DFT results

Crystal & Space group & Theory & V/N [Å^3/atom] \\
\hline
Y₂Rh₄InGe₃ & P4̄m2 & r²SCAN & 18.2 \\
Y₂Sb₂O & C2/m & r2SCAN+rVV10 & 24.5 \\
La₃Al₄Si₆ & P3̄m1 & r²SCAN & 21.8 \\
K2LaIO6 & Fm-3m & r²SCAN & 15.3 \\
Ba₆Ge₂O & P2₁/c & r²SCAN & 37.9 \\
La₄Sn₂O & I4/mmm & r²SCAN & 30.1 \\
Fe5Ga2B2 & Cmce & r²SCAN & 10.8 \\
Na2ZrBr6 & P-31m & r2SCAN+rVV10 & 30.3 \\
CoZn₃ & P6₃/mmc & r²SCAN & 12.8 \\
CrVO₅ & Pnma & r2SCAN+U & 13.2 \\
La₂ZnSi & Fm3̄m & r²SCAN & 25.8 \\
PtAl4Si & P4/mmm & r²SCAN & 17.4 \\
Ni₂IrZn & Cm & r²SCAN & 12.1 \\
Ca₂Ni₂Zn & C2/c & r²SCAN & 19.0 \\
CaBiGaO₅ & C2/c & r²SCAN & 13.7 \\
BaSmCuO₂(BO₃) & P4bm & r²SCAN & 12.5 \\